Calculated properties

Formula & Space group & Method & Cs–neighbour distance averaged over the 16 closest atoms [Å] \\
\hline
CsRbLi$_2$Br$_4$ & Imm2, No. 44 & PBEsol & 3.975 \\